DFT results

formula	symmetry	system	theory	remark	result
α-quartz SiO2(10-10) with 7.6 vicinal silanols per nm²	-	etch step (*O)2SiF2 + HF(g) → (*O)SiF3 + *OH (HF breaking the Si-O back bond, with a neighbouring group of the surface as the proton's relay; once the site has reacted with 1 HF), simulation cell of 1.31 nm²	r²SCAN+rVV10	this method missed its lab check on barriers	barrier height ΔE‡ above the adsorbed pre-reaction complex 1.21 eV; barrier height relative to the separated reactants 0.46 eV; energy barrier for the reverse reaction 0.98 eV
hydroxylated anatase TiO2(001), with 4.7 terminal OH per nm²	-	C atom (in C12H21O2Ti; bonded to 3 H and C; one of 5 alike) of the adsorbed product of the step O-H* + Ti(C5Me5)(OMe)3 → O-Ti(C5Me5)(OMe)2* + MeOH, coverage 0.78 per nm²	PBEsol ΔSCF on r²SCAN+rVV10 geometries	its lab check passed, but had no case like this; the real surface's full reconstruction is left out; the product may have lower forms	binding energy Eb of the carbon 1s level with respect to the vacuum level of the surface without adsorbates (calibrated to one measured line) 290.45 eV
amorphous-phase InGaZnO4	-	O atom (neighbours Ga at 1.83 Å (which has 4 O), Zn at 2.01 Å (4 O), In at 2.11 Å (4 O); 2.61 Å from the defect) at an O vacancy holding one H (charge -1; as H on metal; the missing O was bonded to 1 In, 1 Ga and 1 Zn; nearest metals Ga at 1.7 Å, Zn at 1.7 Å, In at 2.4 Å, Ga at 2.6 Å and In at 2.9 Å)	LAK ΔSCF on r²SCAN geometries	not checked against measurements; a learned potential made the glass; it may ionize in a larger cell; metals trap two of the electrons, and in HSE06 such forms are almost never as stable as charge +1; without the cell's charged background, about 0.2 eV higher per unit of positive charge	O 1s binding energy relative to the average for oxygen in the defect-free film 0.11 eV
YAG (Y3Al5O12)	Ia-3d	Nb on Y's site	r2SCAN	the spin is unsure	number of unpaired spins in charge state +2 0.0; number of unpaired spins in charge state +1 1; number of unpaired spins in charge state 0 2; number of unpaired spins in charge state -1 1; local magnetic moment on the Nb atom in charge state +1, within its PAW sphere 0.79 μ_B; local magnetic moment on the Nb atom in charge state 0, within its PAW sphere 1.51 μ_B
3C-SiC	F-43m	O on C's site next to O on C's site, 3C polytype, charge +2, Cs symmetry, atom: the defect's O with the shorter distance to its nearest Si, with 3 Si as neighbours	PBEsol at r²SCAN's lattice	-	Einstein wavenumber ν̃_E in the stiffest direction with the remaining atoms held fixed 529 cm-1
third reaction intermediate for H3PO4-induced rupture of the Si-N bond in a Si(NH2)2(OH)-NHSiH3 cluster representing silicon nitride, in aqueous solution	-	no further explicit waters, etchant at 1 mol/L, associative path; at this point: adduct	ωB97M-V/SMD//B3LYP-D4	-	Wiberg bond order between the central Si and the leaving N 0.45; IAO atomic charge at the Si centre 1.79 e; IAO charge q(N) of the leaving atom -0.94 e
Au(111)/wz-Ga0.67Sc0.33N(0001)/Au(111) heterostructure under short-circuit conditions	-	8-cation-plane film, minority cations ordered in zigzag chains, A1 (fcc) Au strained to the film's in-plane lattice, idealized abrupt single-domain geometry, at the electrode P points away from	r²SCAN+rVV10	not checked against measurements	vertical distance between the outermost film cations and the electrode's surface plane 2.76 Å; Δz_buckling (first electrode layer) 0.33 Å; Bader charge per unit area of the electrode half nearer the interface 1.42 e/nm²; mean Bader charge on the outermost nitrogen atoms of the film -1.47 e; greatest out-of-plane protrusion of the film's N atoms past its interfacial cation layer 0.60 Å
P-4m2 phase of GaAlAs2 in which magnesium substitutes for 12.5% of the aluminum atoms (1.4×10²¹ dopants per cm³)	-	ordered alloy, periodically repeated neutral dopants, lattice constants fixed at the undoped r2SCAN values, no SOC	HSE06 on r²SCAN geometries	not checked against measurements	energy of the zone-centre electron valley measured from the conduction-band edge, without doping 0.049 eV; change with doping in the energy of the zone-centre valley relative to the conduction band edge -0.012 eV; height of the conduction valley at 0.94 of the Γ-to-M distance above the conduction band minimum in the pristine host 0.254 eV; change in the conduction valley energy at 0.94 of the Γ→M path relative to the band edge due to doping 0.022 eV
fluorine-passivated Si(100)-2×1 surface with a single F on every dimer atom	-	surface Si atom (bonded to F and 3 Si, and to N of the adsorbate; 1.1 Å below the adsorbate-free surface's top heavy atom) beside intact adsorbed Ta(NMe2)5, coverage = 0.85/nm2	r²SCAN ΔSCF on r²SCAN+rVV10 geometries	its lab check passed, but had no case like this; at best metastable, as a reacted form is lower	binding energy Eb of the silicon 2p3/2 level with respect to the vacuum level of the surface without adsorbates (calibrated to one measured line) 106.82 eV; Si 2p3/2 BE shift from the substrate signal 1.28 eV; Si 2p3/2 XPS shift due to initial-state effects, measured from the substrate's own peak 1.07 eV; Si 2p3/2 XPS shift due to final-state effects, measured from the substrate's own peak 0.21 eV
ZrB2	P6/mmm	Zn migration by the interstitial mechanism	r2SCAN	-	Bader charge on Zn at the saddle point -0.09 e; local magnetic moment on Zn in the transition state 0 μ_B; relaxation volume ΔV_rel at the transition state 19.1 Å³; minimum Zn-B distance at the transition state 1.98 Å; minimum Zn-Zr distance at the transition state 2.20 Å
amorphous In-Ga-Zn-O (In:Ga:Zn = 3:2:1)	-	In atom (bonded to 5 O and 1 H; to 6 O without the defect; 2.15 Å from the defect) at an O vacancy holding one H (charge +1; as H on metal; the missing O was bonded to 4 In; nearest metals In at 2.0 Å, In at 2.2 Å, In at 2.2 Å, In at 2.3 Å and Ga at 3.3 Å)	HSE06 on r²SCAN geometries	such values missed their lab check, which had only other elements; a learned potential made the glass	¹¹⁵In quadrupole coupling C_Q (eQV_zz/h) 285 MHz
H-covered GaN(0001)	-	band of the Ga-H stretch of GaH bonded to three N (2 modes per cell) at the reacting site before the step H* + H* → H2(g) (at two neighbouring top atoms (Ga-H and Ga-H); with H on three top atoms in four), in-plane cell area of 1.0 nm²	r²SCAN+rVV10	-	lowest harmonic frequency in the band 1987 cm-1; highest harmonic frequency in the band 1996 cm-1